With PBEsol, we obtain for KRbAl2Se4 [Pm] (on the lattice of KRbAl2S4) a calculated band gap of 2.66 eV.